First-principles data

Crystal & Symmetry & Theory & Result \\
\hline
HfNb₄Mo₅ & No. 123 & r2SCAN meta-GGA & closest Nb–Mo contact distance 2.76 Å; closest Hf–Mo contact distance 2.87 Å \\
C₇H₁₆AgB₁₁N₄ & No. 2 & r2SCAN+rVV10 & closest C–H contact distance 1.08 Å; closest C–N contact distance 1.15 Å; closest B–H contact distance 1.19 Å; closest Ag–H contact distance 2.10 Å \\
PdTeO3 & C2/m & r2SCAN+rVV10 & closest Te–O contact distance 1.91 Å; closest Pd–O contact distance 1.99 Å \\
Rb2USe2S2 & Immm & r2SCAN+rVV10 & closest U–S contact distance 2.42 Å; closest U–Se contact distance 2.77 Å; closest Rb–S contact distance 3.29 Å \\
PbPa₂O₇ & No. 166 & r2SCAN meta-GGA & closest Pa–O contact distance 2.09 Å; closest Pb–O contact distance 2.30 Å \\
CsK₂CeBr₆ & No. 14 & r2SCAN+U & closest Ce–Br contact distance 2.89 Å; closest K–Br contact distance 3.26 Å; closest Cs–Br contact distance 3.44 Å \\
Ba₂MgPd₄Ga₃ & No. 115 & r2SCAN meta-GGA & closest Pd–Ga contact distance 2.56 Å; closest Mg–Pd contact distance 2.67 Å; closest Ba–Pd contact distance 3.43 Å \\
NaTiBr₄ & No. 10 & r2SCAN+U+rVV10 & closest Ti–Br contact distance 2.54 Å; closest Na–Br contact distance 2.89 Å \\
MgTiZn2 & Fm-3m & r2SCAN meta-GGA & closest Mg–Zn contact distance 2.74 Å; closest Ti–Zn contact distance 2.74 Å \\
CaEuNBr & No. 160 & r2SCAN meta-GGA & closest Ca–N contact distance 2.50 Å; closest Eu–N contact distance 2.52 Å; closest Ca–Br contact distance 3.05 Å \\
YSbO₄ & No. 88 & r2SCAN meta-GGA & closest Sb–O contact distance 1.90 Å; closest Y–O contact distance 2.32 Å \\
LaHCl₂ & No. 160 & r2SCAN+rVV10 & closest La–H contact distance 2.33 Å; closest La–Cl contact distance 2.93 Å \\
Li7OsO6 & P1 & r2SCAN meta-GGA & closest Li–O contact distance 1.83 Å; closest Os–O contact distance 1.96 Å \\
K₇Au₃O₂ & No. 139 & r2SCAN meta-GGA & closest K–O contact distance 2.55 Å; closest K–Au contact distance 3.36 Å \\
RbAuSe₂ & No. 63 & r2SCAN+rVV10 & closest Au–Se contact distance 2.47 Å; closest Rb–Se contact distance 3.49 Å \\
LiBiCu₂F₈ & No. 97 & r2SCAN meta-GGA & closest Cu–F contact distance 1.90 Å; closest Li–F contact distance 2.31 Å; closest Bi–F contact distance 2.35 Å \\
Rb₂HgIn₂I₆ & No. 2 & r2SCAN+rVV10 & closest Hg–In contact distance 2.70 Å; closest In–I contact distance 2.80 Å; closest Rb–I contact distance 3.67 Å \\
C₂₀H₄₀CuN₆O₆ & No. 2 & r2SCAN+rVV10 & closest N–H contact distance 1.03 Å; closest H–C contact distance 1.09 Å; closest N–O contact distance 1.25 Å; closest N–Cu contact distance 2.01 Å \\
LaYCu & No. 107 & r2SCAN meta-GGA & closest Y–Cu contact distance 2.92 Å; closest La–Cu contact distance 3.20 Å \\
Cs₂Sc₂US₆ & No. 12 & r2SCAN+rVV10 & closest Sc–S contact distance 2.61 Å; closest U–S contact distance 2.70 Å; closest Cs–S contact distance 3.43 Å \\
MgHf₂Zr & No. 123 & r2SCAN meta-GGA & Hf–Hf nearest-neighbor distance 3.14 Å; Mg–Mg nearest-neighbor distance 3.14 Å; Zr–Zr nearest-neighbor distance 3.14 Å \\
Cs3UF7 & Cm & r2SCAN+U & closest U–F contact distance 2.20 Å; closest Cs–F contact distance 2.88 Å \\
CaAg₅Ga₇ & No. 44 & r2SCAN meta-GGA & Ga–Ga nearest-neighbor distance 2.60 Å; closest Ag–Ga contact distance 2.67 Å; closest Ca–Ga contact distance 3.20 Å \\
KCoI₃ & No. 194 & r2SCAN+U+rVV10 & closest Co–I contact distance 2.81 Å; closest K–I contact distance 3.95 Å \\